Q: What does PBE+D2 give for ordered Sc$_{0.75}$In$_{0.25}$N (No. 215) (remark: doubtful: it includes the strain energy of another functional's geometry)?
A: The energy of mixing from ScN and InN in the F-43m structure is 9.788 meV/atom.